Formula; Case; Theory; ⁷³Ge quadrupolar coupling constant [MHz]; ∫(ρ↑ − ρ↓) dV over the atom's Voronoi cell [electrons]
rutile GeO2; Ag atom occupying a Ge lattice site, charge -1, spin 1, about D2h symmetry, nucleus: Ge with 6 O at 1.84 to 1.92 Å, 3.44 Å from the atom with the most spin, mean of 4 alike; PBEsol on HSE06 geometries; 10.3; 0.002